{"formula": "Sn2HfS3Se3", "sg": "R3", "case": "2D sheet, number of layers: 1", "xc": "rVV10", "formation enthalpy [eV per atom]": -0.6}
{"formula": "zirconium titanium arsenide ZrTiAs2", "sg": "P6_3mc", "xc": "PET-MAD-S 1.6 (machine-learned potential)", "formation enthalpy [eV per atom]": -1.2}
{"formula": "GaZnNS", "sg": "Pmc2_1", "xc": "hybrid DFT (HSE06)", "formation enthalpy [eV per atom]": -0.5}
{"formula": "cesium aluminum selenide CsAlSe2", "sg": "Ama2", "xc": "DFT-PBEsol", "formation enthalpy [eV per atom]": -1.2}
{"formula": "MoWGe2Si2", "sg": "Amm2", "xc": "N12", "remark": "doubtful: it includes the strain energy of another functional's geometry", "formation enthalpy [eV per atom]": -0.5}
{"formula": "scandium nickel platinum selenide Sc2NiPtSe7", "sg": "Imma", "xc": "DFT-PBEsol", "formation enthalpy [eV per atom]": -0.9}
{"formula": "cadmium silver indium sulfide Cd2AgInS4", "sg": "Cm", "xc": "DFT (r2SCAN)", "formation enthalpy [eV per atom]": -0.7}
{"formula": "Tl8S2TeSe", "sg": "P-1", "xc": "PET-MAD-S 1.6 (machine-learned potential)", "formation enthalpy [eV per atom]": -0.4}
{"formula": "Y2ScIn2 intermetallic", "sg": "P4/mbm", "xc": "MACE-MPA-0 (machine-learned potential)", "formation enthalpy [eV per atom]": -0.4}
{"formula": "HgCd3S3Te", "sg": "Pmm2", "xc": "PET-MAD-S 1.6 (machine-learned potential)", "formation enthalpy [eV per atom]": -0.6}
{"formula": "SnMg3STe3", "sg": "Cm", "xc": "DFT (r2SCAN)", "formation enthalpy [eV per atom]": -0.9}
{"formula": "bismuth oxide Bi4O7", "sg": "P-1", "xc": "DFT (r2SCAN)", "formation enthalpy [eV per atom]": -1.2}
{"formula": "Zn2La2SiGe", "sg": "C222_1", "xc": "WC", "remark": "doubtful: it includes the strain energy of another functional's geometry", "formation enthalpy [eV per atom]": -0.6}
{"formula": "MgLa2Y intermetallic", "sg": "I-4m2", "xc": "OFR2", "formation enthalpy [eV per atom]": 0.0}
{"formula": "yttrium scandium indium nitride YSc2InN4", "sg": "P2/m", "xc": "PET-OMat-S+D3(BJ) (machine-learned potential)", "formation enthalpy [eV per atom]": -1.5}
{"formula": "Si3C", "sg": "P-6m2", "xc": "DFT (r2SCAN)", "formation enthalpy [eV per atom]": 0.4}